First-principles data

When the reaction O-H* + (O)2SiCl2* → (O)3SiCl* + HCl (later ligand exchange; following O-H* + SiCl4 → O-SiCl3* + HCl and then O-H* + O-SiCl3* → (O)2SiCl2* + HCl; the grafted Si is bonded to two O of the surface) on hydroxylated α-Al2O3 (0001) with a bridging OH density of 15.3 nm⁻² (1.37 nm² cell) is calculated with HSE06-D3(BJ)//r2SCAN+rVV10 (remark: r2SCAN+rVV10 missed its lab check on barriers), the energy barrier is 0.39 eV, the backward activation energy from the adsorbed product complex is 0.22 eV and the overall energy barrier including desorption (largest rise from any state to a subsequent one) is 0.65 eV. When the reaction Mo((CH3)3CN)2(N(CH3)2)2* → Mo(CH3C(CH2)(CH3)N)((CH3)3CN)(N(CH3)2)2* + H* on Mo/Si-terminated tetragonal MoSi2(110) is calculated with harmonic transition-state theory on rev-vdW-DF2 (remark: this method missed its lab check on barriers), the lg(k_fwd/s⁻¹) at 200 °C is 4.9, the lg(k_fwd/s⁻¹) at 300 °C is 6.2, the lg(k_fwd/s⁻¹) at 400 °C is 7.2, the log10 of the reverse rate constant in s⁻¹ at 300 °C, per site at unit coverages is 4.8 and the log10 of the reactive sticking coefficient at 300 °C is 0.0.